Calculated properties

We ran r2SCAN-D4//ωB97X-D3(BJ) on the gas-phase dissociative electron attachment e⁻ + InMe2(vinyl) → InMe2 + C2H3⁻ (remark: not checked against measurements) and found that its reaction threshold energy from thermochemistry at 0 K is 2.30 eV.

When the gas-phase dissociative ionization e⁻ + BCl3(NCMe) → BCl3 + MeCN⁺ + 2 e⁻ (NCMe: acetonitrile) is calculated with r2SCAN-D4//ωB97X-D3(BJ) (remark: not checked against measurements), the reaction threshold energy from thermochemistry at 0 K is 12.03 eV.

When the gas-phase dissociative ionization e⁻ + [ZnBr2]2 → ZnBr2⁺ + ZnBr2 + 2 e⁻ is calculated with ωB97M-V//ωB97X-D3(BJ) (remark: not checked against measurements), the reaction threshold energy from thermochemistry at 0 K is 11.61 eV.

We ran r2SCAN-D4//ωB97X-D3(BJ) on dissociative electron attachment to gas-phase SiCl2(OH2) giving SiCl(OH2)⁻ (a weakly bound complex of fragments) + Cl (remark: not checked against measurements) and found that its reaction threshold energy from thermochemistry at 0 K is 3.13 eV.

We ran r2SCAN-D4//ωB97X-D3(BJ) on the gas-phase DEA pathway from In(SiCl3)Cl2 to the fragment anion SiCl3⁻ and its neutral counterpart InCl2 (remark: not checked against measurements) and found that its reaction threshold energy from thermochemistry at 0 K is -0.41 eV.

We ran PBE0-D3(BJ)//ωB97X-D3(BJ) on CH2⁻ formation from gaseous CHF2CH2 by electron-induced ion-pair dissociation, leaving CHF2⁺ (parent molecule: 2,2-difluoroethyl radical) (remark: not checked against measurements) and found that its reaction threshold energy from thermochemistry at 0 K is 12.55 eV.

We ran PBE0-D3(BJ)//ωB97X-D3(BJ) on the gas-phase dissociative ionization e⁻ + Te(tBu)F → Te(tBu) + F⁺ + 2 e⁻ (remark: not checked against measurements) and found that its reaction threshold energy from thermochemistry at 0 K is 20.95 eV.

When the gas-phase dissociative ionization e⁻ + InMe(iBu) → InMe + iBu⁺ (rearranged) + 2 e⁻ is calculated with PBE0-D3(BJ)//ωB97X-D3(BJ) (remark: not checked against measurements), the reaction threshold energy from thermochemistry at 0 K is 7.40 eV.

We ran CCSD(T)//ωB97X-D3(BJ) on the gas-phase dipolar dissociation e⁻ + CaF → Ca⁺ + F⁻ + e⁻ (remark: not checked against measurements) and found that its reaction threshold energy from thermochemistry at 0 K is 8.21 eV.

When the gas-phase dissociative electron attachment e⁻ + c-C4H7F → C4H7 (SMILES [CH]1CCC1) + F⁻ (parent molecule: fluorocyclobutane) is calculated with r2SCAN-D4//ωB97X-D3(BJ) (remark: not checked against measurements), the reaction threshold energy from thermochemistry at 0 K is 1.49 eV.

We ran PBE0-D3(BJ)//ωB97X-D3(BJ) on the gas-phase dissociative electron attachment e⁻ + SiH(NMe2)3 → SiH(NMe2)2 + NMe2⁻ (remark: not checked against measurements) and found that its reaction threshold energy from thermochemistry at 0 K is 3.50 eV.

When the gas-phase dissociative electron attachment e⁻ + GaH2(SMe) → GaH(SMe) + H⁻ is calculated with B2GP-PLYP-D3(BJ)//ωB97X-D3(BJ) (remark: not checked against measurements), the reaction threshold energy from thermochemistry at 0 K is 2.78 eV.

We ran B2GP-PLYP-D3(BJ)//ωB97X-D3(BJ) on the gas-phase dissociative ionization e⁻ + ScCl2 → ScCl⁺ + Cl + 2 e⁻ (remark: not checked against measurements) and found that its reaction threshold energy from thermochemistry at 0 K is 11.47 eV.

We ran ωB97M-V//ωB97X-D3(BJ) on the gas-phase ion-pair formation e⁻ + Ru(MeCp)H → RuH⁺ + MeCp⁻ + e⁻ (remark: not checked against measurements; a ground state's spin is unsure) and found that its reaction threshold energy from thermochemistry at 0 K is 10.35 eV.

We ran B2GP-PLYP-D3(BJ)//ωB97X-D3(BJ) on the electron-induced heterolytic cleavage PtCl(CO) → Pt(CO)⁺ + Cl⁻ in the gas phase (remark: not checked against measurements) and found that its reaction threshold energy from thermochemistry at 0 K is 8.82 eV.

We ran B2GP-PLYP-D3(BJ)//ωB97X-D3(BJ) on the gas-phase EI fragmentation pathway OAc + e⁻ → CH3CO + O⁺ + 2e⁻ (parent molecule: the neutral radical of the acetato ligand) (remark: not checked against measurements) and found that its reaction threshold energy from thermochemistry at 0 K is 17.96 eV.

We ran ωB97M-V//ωB97X-D3(BJ) on the gas-phase ion-pair formation e⁻ + BMe2(iPr) → BMe(iPr)⁺ + CH3⁻ + e⁻ (remark: not checked against measurements) and found that its reaction threshold energy from thermochemistry at 0 K is 10.14 eV.

When the BFCl⁻ + H dissociation channel of electron attachment to an isolated BHFCl molecule is calculated with CCSD(T)//ωB97X-D3(BJ) (remark: not checked against measurements), the reaction threshold energy from thermochemistry at 0 K is 3.11 eV.

We ran r2SCAN-D4//ωB97X-D3(BJ) on gas-phase dissociative attachment (e + MoF3(NH2) → NH2 + MoF3⁻) (remark: not checked against measurements; a ground state's spin is unsure) and found that its reaction threshold energy from thermochemistry at 0 K is 1.76 eV.

When the gas-phase dissociative ionization e⁻ + Co(MeCp)(CO) → Co(CO)⁺ + MeCp + 2 e⁻ is calculated with PBE0-D3(BJ)//ωB97X-D3(BJ) (remark: not checked against measurements), the reaction threshold energy from thermochemistry at 0 K is 10.55 eV.

When the electron-induced heterolytic cleavage CHFBrI → CFBrI⁺ + H⁻ in the gas phase is calculated with B2GP-PLYP-D3(BJ)//ωB97X-D3(BJ) (remark: not checked against measurements), the reaction threshold energy from thermochemistry at 0 K is 11.22 eV.

When fragmentation of a free ScCl molecule into atomic scandium and the Cl⁻ anion upon electron capture is calculated with B2GP-PLYP-D3(BJ)//ωB97X-D3(BJ) (remark: not checked against measurements; a ground state's spin is unsure), the reaction threshold energy from thermochemistry at 0 K is 0.97 eV.

When the gas-phase dissociative electron attachment e⁻ + SnMe3(NC4H8) → SnMe2(NC4H8)⁻ + CH3 (ligand: pyrrolidino) is calculated with PBE0-D3(BJ)//ωB97X-D3(BJ) (remark: not checked against measurements), the reaction threshold energy from thermochemistry at 0 K is 1.11 eV.

We ran ωB97M-V//ωB97X-D3(BJ) on the gas-phase dissociative electron attachment e⁻ + InCl2(PH3) → InCl2⁻ + PH3 (remark: not checked against measurements) and found that its reaction threshold energy from thermochemistry at 0 K is -2.88 eV.

We ran r2SCAN-D4//ωB97X-D3(BJ) on the gas-phase dissociative ionization e⁻ + Ru(EtCp)Et → RuEt + EtCp⁺ + 2 e⁻ (remark: not checked against measurements; a species has a lower, rearranged form; a ground state's spin is unsure) and found that its reaction threshold energy from thermochemistry at 0 K is 11.87 eV.

We ran CCSD(T)//ωB97X-D3(BJ) on the gas-phase dissociative ionization e⁻ + NbCl4 → NbCl3 + Cl⁺ + 2 e⁻ (remark: not checked against measurements) and found that its reaction threshold energy from thermochemistry at 0 K is 16.99 eV.

When the gas-phase dissociative ionization e⁻ + Cu(acac)(NH3) → Cu(NH3)⁺ + acac + 2 e⁻ (acac: acetylacetonato) is calculated with B2GP-PLYP-D3(BJ)//ωB97X-D3(BJ) (remark: not checked against measurements), the reaction threshold energy from thermochemistry at 0 K is 10.00 eV.

When the gas-phase dissociative ionization e⁻ + SnMe(NH2)3 → Sn(NH2)3 + CH3⁺ + 2 e⁻ is calculated with B2GP-PLYP-D3(BJ)//ωB97X-D3(BJ) (remark: not checked against measurements), the reaction threshold energy from thermochemistry at 0 K is 12.50 eV.

When the gas-phase ion-pair formation e⁻ + MoCl3(NEtMe) → MoCl2(NEtMe)⁺ (rearranged) + Cl⁻ + e⁻ is calculated with PBE0-D3(BJ)//ωB97X-D3(BJ) (remark: not checked against measurements), the reaction threshold energy from thermochemistry at 0 K is 7.47 eV.

We ran CCSD(T)//ωB97X-D3(BJ) on the gas-phase dissociative electron attachment e⁻ + Ga(iPr) → Ga⁻ + iPr (remark: not checked against measurements; an atom's spin-orbit lowering may be too small) and found that its reaction threshold energy from thermochemistry at 0 K is 2.02 eV.

When the gas-phase dissociative ionization e⁻ + Re(O)H → ReH + O⁺ + 2 e⁻ is calculated with PBE0-D3(BJ)//ωB97X-D3(BJ) (remark: not checked against measurements; includes a large, rough spin-orbit shift; a ground state's spin is unsure), the reaction threshold energy from thermochemistry at 0 K is 20.15 eV.

We ran PBE0-D3(BJ)//ωB97X-D3(BJ) on the gas-phase dissociative ionization e⁻ + ZrCl2(OMe) → ZrCl(OMe)⁺ + Cl + 2 e⁻ (remark: not checked against measurements) and found that its reaction threshold energy from thermochemistry at 0 K is 11.76 eV.